- low-density a-InGaZnO4 model with ρ = 5.53 g·cm⁻³, O atom (bonded to 1 In and 2 Ga; 3.46 Å from the defect) at an O vacancy holding one H (charge -1; as H on metal; the missing O was bonded to 4 In; nearest metals In at 1.9 Å, In at 2.0 Å, In at 2.5 Å, In at 2.7 Å and Ga at 3.6 Å): r²SCAN (remark: not checked against measurements; a learned potential made the glass; metals trap two of the electrons, and in HSE06 such forms are almost never as stable as charge +1; includes a lasting rearrangement of the glass; without the cell's charged background, about 0.2 eV higher per unit of positive charge; with the core hole its sign may differ) O 1s XPS binding energy shift (initial-state approximation) referenced to the mean of all O sites in the defect-free film 0.46 eV, change in the atom's initial-state O 1s binding energy on introducing the defect -0.17 eV